Computed values

Task: estimate the r2SCAN meta-GGA result for Br bound to the Rh vacancy in RhSi (space group Pnma, orthorhombic) (remark: not checked against measurements; the lowest interstitial has a host atom off its site, which may take a high barrier to reach; the small cell strains the interstitial, raising its energy).
Answer: log10 of the vacancies per host atom needed to trap half of the Br (100 °C) -45.5, log10 of the vacancies per host atom needed to trap half of the Br (400 °C) -25.1 and log10 of the vacancies per host atom needed to trap half of the Br (800 °C) -15.6